ωB97X-D3(BJ) run on gaseous MoF3Cl⁺, doublet, cation of: chlorotrifluoromolybdenum finished: shortest centre–ligand Mo–F bond distance = 1.770 Å, longest centre–ligand distance r_max(Mo–F) = 1.779 Å, R_Mo–Cl = 2.144 Å, min ∠Cl-Mo-F = 105 °, maximum Cl-Mo-F angle = 110 °, min ∠F-Mo-F = 106 °
ωB97X-D3(BJ) run on gaseous MoF5(SH)⁺, doublet, rearranged, cation of: pentafluoro(sulfanyl)molybdenum finished: smallest Mo–F separation = 1.776 Å, R_Mo–S = 2.617 Å
PBE0-D3(BJ) run on gaseous MoF5(NMe2) finished: shortest centre–ligand Mo–F bond length = 1.844 Å, longest Mo–F coordination distance at the Mo center = 1.859 Å, Mo-N bond distance, center to ligand = 1.912 Å, intrinsic atomic orbital charge on the central Mo = 2.18 e, q(Mo) of the central atom from Bader analysis = 3.10 e